Calculated properties

DFT-PBEsol run on CsVBr3 (No. 194), biaxial ε∥ = +1.5%, (0001) plane finished: largest spin moment on one atom = 2.484 μB, energy relative to the unstrained cell = 1.256 meV/atom, mean in-plane stress, positive in tension = 0.476 GPa [experiment: unstrained CsVBr3 (CsNiCl3 type, P63/mmc): ordered moment = 1.8 μB (for V, extrapolated to 0 K, neutron diffraction)]